Calculated properties

Task: estimate the DFT (PBE) result for K₂AgMnF₆ (No. 225).
Answer: E_form -2.35 eV/atom